| Compound | System | Functional | Remark | Relative change in theoretical tensile strength from the clean GB [%] |
|---|---|---|---|---|
| interstitial C segregant at a Σ9 symmetric tilt grain boundary in BCC W (boundary plane (114), tilt axis [1-10]) | 0.21 nm² of boundary per C atom, tensile test along the boundary normal at T = 0 K, in-plane lattice constants held fixed, 34-site bicrystal, shortest in-plane dimension 4.5 Å, boundary separation 13 Å | RPBE | not checked against measurements | 21.6 |
| interstitial O segregant at a Σ9 symmetric tilt grain boundary in BCC Mo (boundary plane (114), tilt axis [1-10]) | 0.21 nm² of boundary per O atom, tensile test along the boundary normal at T = 0 K, in-plane lattice constants held fixed, 36-site bicrystal, shortest in-plane dimension 4.5 Å, boundary separation 14 Å | DFT (PBEsol) | not checked against measurements | -18.6 |